Calculated properties

Task: estimate the r²SCAN ΔSCF on r²SCAN+rVV10 geometries result for a C atom (in C5H7O2; bonded to 3 H and C; C-C 1.49 Å) of reacted acetylacetone (enol) (split into C5H7O2 (on Si) and H (on O)) on dried non-crystalline SiO2 with strained, surface-exposed Si and free OH at an areal density of 1.4 nm⁻² (adsorbate coverage of 0.69 per nm²) (remark: not checked against measurements; one small patch, and a learned potential made the glass; the surface is metastable, as it has a lower form; other products may be lower).
Answer: C 1s binding energy shift relative to C bonded to 3 H and C in gas-phase Hacac (1.50 Å from its heavy neighbor) 0.21 eV, initial-state part of the C 1s shift (relative to C bonded to 3 H and C in gaseous Hacac, 1.50 Å from its heavy neighbour) 1.03 eV and final-state (screening) part of the C 1s shift (relative to C bonded to 3 H and C in gaseous Hacac, 1.50 Å from its heavy neighbour) -0.82 eV